DFT results

hydrogen interstitial (H_i) in the vicinity of the Si(001)–SiO2 interface (structural model 2), Δz = 0.1 Å into Si from interface 2, 2 Si bonded in the +1 state, 1 Si in the -1 state by HSE06 (remark: one site in one model; includes a wider rearrangement of the stack; this method missed its lab check) => transition level above valence band of Si (+1/0) 0.94 eV, transition level below conduction band of Si (+1/0) 0.18 eV, transition level above valence band of amorphous SiO2 (+1/0) 4.67 eV, transition level below conduction band of amorphous SiO2 (+1/0) 2.80 eV
a-SiO2 slab with 4.1 surface OH per nm², reaction Ru(tmm)(CO)3 → Ru(tmm)(CO)2* + CO (Ru(tmm)(CO)3 = tricarbonyl(trimethylenemethane)ruthenium), 1.45 nm² supercell by r²SCAN+rVV10 (remark: one patch of a glass that a learned potential made; the saddle may be that of another motion; the slab has a lower form) => Bader charge of the reacting O atom at the transition state -1.49 e, Bader charge of the reacting Ru atom at the transition state 0.85 e, Bader charge of the reacting C atom at the transition state 1.20 e
O interstitial in amorphous In-Ga-Zn-O (In:Ga:Zn = 4:1:1), charge -1, with O bonded to Ga at 1.91 Å, Zn at 2.15 Å, In at 2.30 Å by r²SCAN (remark: a learned potential made the glass; a lower form of another sort isn't counted) => Bader charge of that O -0.85 e
the gas-phase dissociation AlMe2(AsH3)⁺ → AlMe(AsH3)⁺ + CH3 by ωB97M-V//ωB97X-D3(BJ) (remark: not checked against measurements) => dissociation energy at 0 K 3.64 eV